DFT results

adsorbed O2 on fluorinated monoclinic-phase HfO2(001) with a bridging F density of 7.6 nm⁻², non-dissociative adsorption, θ = 0.95 nm⁻²; HSE06-D3//r²SCAN+rVV10 (remark: not checked against measurements; one of several forms of this termination; the surface is metastable, as it has a lower form); adsorption energy E_ads (negative = exothermic): -0.17 eV
interstitial O near the interface of amorphous SiO2 on amorphous InGaZnO4, 2.9 Å into the amorphous InGaZnO4 from interface 2, bonded to 2 O + 1 Zn at charge +2, bonded to 1 In + 1 Si + 2 Zn at charge -2; HISS (remark: one site in one model; shallow levels aren't counted; includes a wider rearrangement of the stack; its depth differs with its charge); thermodynamically stable charge state with EF at the valence band maximum of amorphous InGaZnO4: 2 e; equilibrium defect charge in the n-type limit, EF = EC of amorphous InGaZnO4: -2 e
CH on Al-terminated Al3Ta(110); rev-vdW-DF2; shortest C-Al distance (adsorbate C, surface Al): 1.93 Å; shortest C-Ta distance (adsorbate C, surface Ta): 2.28 Å; d(C–H) in the adsorbate: 1.09 Å
gallium nitride (GaN), point defect Ir(Ga), q = +2, defect density 1×10²⁰ cm⁻³, without phonon-carrier scattering, orientational average; HSE06 (partly with r²SCAN force constants) + T-matrix and Boltzmann transport (remark: the same calculation in r2SCAN missed its lab check on dopants that give free carriers; the defect's scattering is probably a little low; from a small supercell, whose images affect the defect strongly); κL (300 K, defect IFC perturbation only): 149 W m⁻¹ K⁻¹
gaseous NbCl5, partial pressure 10 Pa in 100 Pa of N2; CCSD(T)//PBE0-D3(BJ) (remark: not checked against measurements); log10 of the equilibrium fraction of formula units present as monomers at 100 °C: 0.0; log10 of the equilibrium fraction of formula units present as monomers at 200 °C: 0.0; log10 of the equilibrium fraction of formula units present as monomers at 300 °C: 0.0; log10 of the equilibrium fraction of formula units present as monomers at 400 °C: 0.0
isolated neutral Sc–Se atom pair, lowest-energy electronic solution found, vs. two non-interacting atoms; scalar-relativistic ωB97M-V (remark: not checked against measurements); interaction energy at a separation of 1.2 Å: 49.85 eV; interaction energy at a separation of 1.3 Å: 32.83 eV; interaction energy at a separation of 1.4 Å: 21.16 eV; interaction energy at a separation of 1.5 Å: 12.82 eV; interaction energy at a separation of 1.6 Å: 6.908 eV; interaction energy at a separation of 1.8 Å: 0.028 eV
a-Si3N4 with an areal density of 4.3 per nm² for NH2 and 4.3 per nm² for NH, reaction [CH3O3S]* + MoCl5 → Cl* + [CH3O3S]MoCl4 at a full inhibitor layer of methanesulfonic acid (bound by MeSO3H + NH2* → CH3SO3* + NH3; 3.4 per nm²), less one molecule per cell,, at a gas pressure of 10 Pa, in a 1.16 nm² simulation cell; transition-state theory on optB88-vdW//r²SCAN+rVV10 (remark: not checked against measurements; from a constrained structure, not a true saddle; its edge-sharing tetrahedra may be unusually reactive; one patch of a glass that a learned potential made; the slab has a lower form; with estimated vibrations); common logarithm of the net per-site reaction rate in s⁻¹ at 250 °C, competition from other reactions ignored: -18.8; common logarithm of the net per-site reaction rate in s⁻¹ at 400 °C, competition from other reactions ignored: -15.1; common logarithm of the net per-site reaction rate in s⁻¹ at 550 °C, competition from other reactions ignored: -12.7
amorphous Si-O-C network in which 9% of the atoms are C and none are H (model stoichiometry Si42C10O64), reaction Si-C + H2 → Si-H + H-C of one molecule with one Si-C bond, at a representative 1.89 Å Si–C bond, with the attacked Si coordinated by 2 O and 2 C, and the leaving C by 4 Si at 84°, 103° and 112° to that bond; r²SCAN on r²SCAN+rVV10 geometries (remark: not checked against measurements; the glass is a bond-switching model); energy of the molecular precursor state relative to the gas-phase molecule plus the empty glass: 0.34 eV
the reaction BH2OC(CH3)(CHC(CH3)(O))* → acac* + BH2* on Ru(10-11), acac: acetylacetonate; harmonic transition-state theory on optB88-vdW//rev-vdW-DF2 (remark: the same calculation in rev-vdW-DF2 missed its lab check on barriers); decadic logarithm of the forward rate coefficient in s⁻¹ at 200 °C: 4.2; decadic logarithm of the forward rate coefficient in s⁻¹ at 300 °C: 5.7; decadic logarithm of the forward rate coefficient in s⁻¹ at 400 °C: 6.7; log10 of the site-normalized backward rate constant in s⁻¹ at unit coverages, 300 °C: 3.7; log10 of the reactive sticking probability at 300 °C: 0.0
rhombohedral indium gallium zinc oxide (ZnInGaO4) (space group #160), point defect Al(Ga), growth conditions chosen to minimise the dopant's formation energy, chemical potentials of -6.85 eV (Al) and -3.76 eV (Ga) referenced to the elements; r²SCAN with HSE06 band edges (remark: not checked against measurements); formation energy E_f of the defect with charge 0 for a Fermi level at the top of the valence band: 0.20 eV; defect formation enthalpy with the Fermi energy at midgap: 0.20 eV
hydroxylated wz-ZnO(0001) slab with a bridging OH surface density of 5.6 nm⁻², reaction Hf(NMe2)4 → Hf(NMe2)3* + NMe2* (with further changes of bonds; Hf(NMe2)4 = tetrakis(dimethylamido)hafnium), slab cell with a surface area of 1.08 nm²; rev-vdW-DF2//r²SCAN+rVV10 (remark: r2SCAN+rVV10 missed its lab check on barriers; crowded by its periodic images; includes a rearrangement of the surface; the polar slab has an unscreened field; the saddle may be that of another motion); barrier height measured from the adsorbed state: 0.35 eV
aqueous conversion of [Cu(SO4)(H2O)3]⁻ (roughly tetrahedral, singlet, ligand bound by 1 sulfuryl O) to [Cu(SO4)(H2O)]⁻ (linear, singlet, ligand bound by 1 sulfuryl O), balanced by liquid water; ligand, in any protonation state: sulfate; LC-ωPBE-D3(BJ)/SMD//B3LYP-D4 with no outer waters (remark: not checked against measurements); standard Gibbs energy change (ΔG°, 25 °C): -11.9 kJ/mol
the gas-phase oxidative addition IrCl3 + NH3 → IrH(NH2)Cl3; ωB97X-D3(BJ) (remark: a ground state's spin is unsure); S(products) − S(reactants) at 298 K and 1 bar: -164.1 J/(mol K); ZPE contribution to the enthalpy of reaction: 3.8 kJ/mol
amorphous mixed oxide of indium, gallium and zinc in the atomic proportions 2:1:2, O atom (bonded to 2 In, 1 Ga and 1 Zn; 3.16 Å from the defect) at an O vacancy holding one H (charge +1; as H on metal; the missing O was bonded to 3 In and 1 Ga; nearest metals Ga at 1.9 Å, In at 2.2 Å, In at 2.4 Å, In at 2.5 Å and Ga at 3.4 Å); LAK on r²SCAN geometries (remark: such values missed their lab check; a learned potential made the glass); C_Q(¹⁷O): 2.66 MHz
extra H atom at an interstitial site near the amorphous Al2O3/amorphous InGaZn4O7 interface, host a-InGaZn4O7, depth from interface 2: 3.9 Å, bonded neighbors: 1 O at q = +1, 1 In and 1 Zn at q = -1; r2SCAN (remark: one site in one model; one charge is only metastable; the glass itself may hold the carrier; includes a wider rearrangement of the stack; its depth differs with its charge; the same calculation in HSE06 missed its lab check); +1/-1 CTL referenced to the VBM of amorphous InGaZn4O7: 2.06 eV
amorphous In-Ga-Zn oxide (In:Ga:Zn = 3:1:1), O atom (bonded to 3 In and 1 Zn at 2.01 to 2.27 Å), defect-free, quenched sample 2; r2SCAN (remark: such values missed their lab check; a learned potential made the glass); C_Q(¹⁷O): -1.50 MHz; electric field gradient asymmetry parameter: 0.43